First-principles data

Formula & Space group & System & Theory & Remark & Result \\
\hline
β-Si$_{3}$N$_{4}$ & P6$_{3}$/m & rhodium interstitial (Rh$_\text{i}$), lowest-energy configuration for each charge state & DFT-r2SCAN & the supercell may bias an open shell's anisotropy; not checked against measurements & lowest principal value of the elastic dipole (positive if it expands the crystal) (charge 0) 1.4 eV; middle principal value of the elastic dipole (positive if it expands the crystal) (charge 0) 6.9 eV; highest principal value of the elastic dipole (positive if it expands the crystal) (charge 0) 7.7 eV \\
Si(001)-(2×1)-H surface with SB steps (rebonded) & - & reaction BCl3(g) + H* → BCl2* + HCl(g) (exchange with a surface group; the two bonds swap partners) at a surface Si atom that is rebonded to a step, periodic surface cell, 4.73 nm² & transition-state theory on HSE06-D3(BJ)//r2SCAN+rVV10 & not checked against measurements & log10 of the rate of crossing the barrier in s⁻¹ (from the gas at 1 Torr, per free site, 400 °C) -5.6; log10 of the rate of crossing the barrier in s⁻¹ (from the gas at 1 Torr, per free site, 600 °C) -3.7; log10 of the rate of crossing the barrier in s⁻¹ (from the gas at 1 Torr, per free site, 800 °C) -2.5; log10 of the rate of crossing the barrier in s⁻¹ (from the gas at 1 Torr, per free site, 1000 °C) -1.6; log10 of the rate constant of crossing the barrier in s⁻¹ (from the adsorbed state, 400 °C) 2.3; log10 of the rate constant of crossing the barrier in s⁻¹ (from the adsorbed state, 600 °C) 4.6 \\
a-InGaZnO (In:Ga:Zn = 1:1:4) & - & O atom (of a hydroxyl; neighbours Zn at 1.99 Å (which has 4 O), Zn at 2.04 Å (5 O), Zn at 2.14 Å (5 O); H at 0.984 Å; 0.98 Å from the defect) at interstitial H (charge +1; as a hydroxyl; nearest metals Zn at 2.3 Å, Zn at 2.4 Å, Zn at 2.4 Å, Zn at 2.6 Å and Zn at 2.7 Å) & r2SCAN ΔSCF & a learned potential made the glass; includes a lasting rearrangement of the glass; without the cell's charged background, about 0.2 eV higher per unit of positive charge & core-level O 1s binding-energy shift (relative to its element's mean in the defect-free film) 1.25 eV \\
the gas-phase reaction Se(vinyl)2 → SeH(vinyl) + C2H2 & - & - & CCSD(T)//PBE0-D3(BJ) & not checked against measurements & reaction enthalpy at 298 K 140.9 kJ/mol \\
amorphous In-Ga-Zn oxide (In:Ga:Zn = 2:1:1) & - & O atom (neighbours Ga at 1.84 Å (which has 4 O), Zn at 1.92 Å (4 O), In at 2.17 Å (6 O), In at 2.59 Å (5 O); 2.63 Å from the defect) at an O vacancy (charge 0; the missing O was bonded to 2 In and 1 Ga; nearest metals In at 1.6 Å, In at 1.8 Å, In at 2.7 Å, Ga at 2.8 Å and Ga at 3.4 Å), 1 eV broadening, energy scale calibrated to ZnO's measured peak & r2SCAN with a full core hole & such values missed their lab check; a learned potential made the glass & onset of the O K-edge absorption (where the cross-section reaches 0.25 Mb) 531.74 eV; centroid of the O K-edge absorption (over 528 to 548 eV) 538.62 eV; peak energy of the O K-edge absorption (1st of 3 peaks) 533.6 eV; peak energy of the O K-edge absorption (2nd of 3 peaks) 535.8 eV; peak energy of the O K-edge absorption (3rd of 3 peaks) 543.5 eV \\
gas-phase dissociative ionization e⁻ + Ge(NMe2) → Ge⁺ + NMe2 + 2 e⁻ & - & - & ωB97M-V//ωB97X-D3(BJ) & not checked against measurements & thermochemical threshold energy at 0 K 10.79 eV \\
the reaction TiBr3* → TiBr2* + Br* on Si/Ti-terminated C54-TiSi2(131) (axes a < b < c) & - & - & RPBE//rev-vdW-DF2 & - & activation barrier from the adsorbed reactant 0.62 eV \\
(CH$_{3}$)$_{3}$CNH$_{2}$/Mo(111) & - & - & optB88-vdW//rev-vdW-DF2 & the same calculation in rev-vdW-DF2 missed its lab check & adsorption energy (negative if bound) -1.45 eV; formation energy (against CH4(g), NH3(g) and H2(g)) 1.15 eV \\
HfOs$_{2}$ & P6$_{3}$/mmc & r2SCAN lattice parameters and atomic positions & DFT-HSE06 & - & mean Fermi velocity 3.25 ×10⁵ m/s \\
4H-SiC (000$\bar{1}$) surface with the remaining sites H-covered & - & reaction H(g) + CH3* → CH2* + H2(g) (abstraction by a radical) at a surface C atom, H bonded to a neighbouring C, A = 0.98 nm² per cell & r2SCAN+rVV10 & - & zero-point correction to the activation barrier (from the adsorbed state) -0.08 eV; zero-point correction to the transition-state energy (relative to the separated reactants) -0.06 eV; zero-point correction to the adsorption energy before reaction 0.03 eV; zero-point correction to the reaction energy (from the separated reactants to the separated products) -0.12 eV \\
dissociative (e,2e) ionization of gas-phase Ta(OH) to OH⁺ and neutral Ta & - & - & CCSD(T)//ωB97X-D3(BJ) & not checked against measurements; includes a large, rough spin-orbit shift; spin-contaminated; an atom's spin-orbit lowering may be too small & thermochemical threshold energy at 0 K 17.72 eV \\
cleavage of the Si-N bond in Si(OH)$_{3}$-NHSiH$_{3}$ (a Si3N4 model cluster) by aqueous F⁻ & - & 3 additional explicit water molecules, 1 M etchant, associative mechanism & ωB97M-V/C-PCM//B3LYP-D4 & this method missed its lab check & Gibbs energy of the reactant complex relative to the separated reactants (25 °C) 4.5 kJ/mol; Gibbs energy of the first transition state relative to the separated reactants (Si-F forms, 25 °C) 40.4 kJ/mol; Gibbs energy of the first intermediate relative to the separated reactants (adduct, 25 °C) 18.3 kJ/mol; Gibbs energy of the second transition state relative to the separated reactants (H transfer, 25 °C) 60.3 kJ/mol; Gibbs energy of the second intermediate relative to the separated reactants (adduct, 25 °C) 55.6 kJ/mol; Gibbs energy of the third intermediate relative to the separated reactants (adduct, 25 °C) 42.5 kJ/mol \\
N on the O sublattice at the 180° domain boundary on (010) in polar orthorhombic ZrO$_{2}$ (Pca2_1, No. 29) & - & locally Pbca wall with tetragonal-mode reversal but no polar-layer shift, moving with O going through the metal plane, one q = -1 defect per 54 Å² of wall, located at (0.25, 0.75, 0.25) in the non-polar parent cell, 3-fold O site & LDA on r2SCAN+rVV10 geometries & not checked against measurements & barrier for the same area of wall without the defect 0.690 eV \\
barium-doped ZrO$_{2}$ in the polar Pca2_1 phase, Ba on 3.12% of cation sites with compensating V_O on 1.56% of O sites & - & Zr$_{31}$BaO$_{63}$ SQS (one configuration), (111) film, in-plane strain 0% biaxial, single domain, long axis labelled 1, polarization axis labelled 3 with its sense taken from the fluorite parent & DFT-PBEsol & not checked against measurements & elastic constant C11 346 GPa; elastic constant C22 340 GPa; elastic constant C33 341 GPa; elastic constant C23 114 GPa; elastic constant C13 106 GPa; elastic constant C12 133 GPa \\
the gas-phase dissociative ionization e⁻ + ZrPhCl3 → ZrPhCl2⁺ (rearranged) + Cl + 2 e⁻ & - & - & PBE0-D3(BJ)//ωB97X-D3(BJ) & not checked against measurements & thermochemical threshold energy at 0 K 11.69 eV \\
NiSi & Pnma & interstitial silicon (Si$_\text{i}$), most favourable hollow-site position identified, excluding dumbbell configurations & PBEsol + dilute-defect thermodynamics with r2SCAN vibrations & not checked against measurements & log10 of the equilibrium concentration per lattice site at 400 °C (stoichiometric crystal) -23.8; log10 of the equilibrium concentration per lattice site at 400 °C (0.2 at.% excess Ni) -29.0; log10 of the equilibrium concentration per lattice site at 400 °C (0.2 at.% excess Si) -17.7 \\
Ti on Pt(111) in pseudomorphic registry & - & - & r2SCAN+rVV10 & this method missed its lab check on wetting; the slab's magnetism may be an artefact & energy per atom to add monolayer 1 from the unstrained bulk metal (negative if it wets) -0.71 eV; energy per atom to add monolayer 2 from the unstrained bulk metal -0.13 eV; energy per atom to add monolayer 3 from the unstrained bulk metal 0.18 eV; change in surface energy from the first monolayer, against the bulk metal -1.70 J/m²; binding energy per atom of the first monolayer against free atoms (positive if bound) 5.58 eV; energy per atom to bury the first monolayer under the substrate's top layer -1.48 eV \\
reaction Ru(cymene)(chd)* → Ru(cyclo[CH2CHCHCHCHCH])(cymene)* + H* on Ru(0001) & - & chd: 1,3-cyclohexadiene, cymene: p-cymene & r2SCAN+rVV10//rev-vdW-DF2 & this method puts whole depositions too far uphill & reaction energy (each species adsorbed separately) -2.85 eV \\
amorphous In-Ga oxide (In:Ga = 1:5) & - & nearest metal to an H on metal at an O vacancy holding one H (charge +1) & HSE06 on r2SCAN geometries & such values missed their lab check; a learned potential made the glass; some sites include a lasting rearrangement of the glass & size of the quadrupole coupling C_Q of ⁷¹Ga (mean over 6 sites where that is Ga) 20.8 MHz; size of the quadrupole coupling C_Q of ⁷¹Ga (lowest of 6 sites where that is Ga) 10.1 MHz; size of the quadrupole coupling C_Q of ⁷¹Ga (highest of 6 sites where that is Ga) 37.3 MHz; scatter (1σ) of the size of the quadrupole coupling C_Q of ⁷¹Ga (over 6 sites where that is Ga) 9.1 MHz; size of the quadrupole coupling C_Q of ⁷¹Ga (mean over the 3 sites where it's bonded to 3 O and 1 H) 26.6 MHz; size of the quadrupole coupling C_Q of ⁷¹Ga (mean over the 3 sites where it's bonded to 4 O and 1 H) 15.0 MHz \\
amorphous HfO$_{2}$ with 6.7 OH per 100 Å² of surface & - & reaction [C4H9S]* + HfCp2Me2 → Me* + [C4H9S]Hf(C5H5)2Me (HfCp2Me2 = bis(cyclopentadienyl)dimethylhafnium) at a full inhibitor layer of butanethiol (bound by BuSH + OH* → C4H9S* + H2O; 3.3 per nm²), simulation cell cross-section 1.19 nm² & HSE06-D3(BJ)//r2SCAN+rVV10 & not checked against measurements; one patch of a glass that a learned potential made & reaction energy (from the separated reactants to the adsorbed products) 0.24 eV \\
gaseous SnH2(OMe)2 & - & name: dihydridodimethoxotin & r2SCAN-D4//ωB97X-D3(BJ) & not checked against measurements & vertical ionization energy 9.27 eV; adiabatic ionization energy 8.93 eV; adiabatic electron affinity 0.59 eV; anion vertical detachment energy 2.09 eV \\
reaction NbCp(CO)4(g) + 2/3 Si3H8(g) → NbSi2(s) + 5/3 CH3CCH(g) + 4 CO(g) + 11/6 H2(g) & - & - & rev-vdW-DF2 & this method missed its lab check, putting depositions too far uphill & electronic reaction energy 4.00 eV; reaction free energy with each gas at 1 bar (200 °C) -0.11 eV; reaction free energy with each gas at 1 bar (300 °C) -0.91 eV; reaction free energy with each gas at 1 bar (400 °C) -1.69 eV \\
the gas-phase addition RuO4 + H2O → RuO3(OH)2 & - & - & r2SCAN-D4//ωB97X-D3(BJ) & not checked against measurements; a species has a lower, rearranged form & reaction enthalpy at 298 K 83.8 kJ/mol \\
gas-phase ion-pair formation e⁻ + BH2(tBu) → BH(tBu)⁺ (rearranged) + H⁻ + e⁻ & - & - & CCSD(T)//ωB97X-D3(BJ) & not checked against measurements & thermochemical threshold energy at 0 K 9.72 eV \\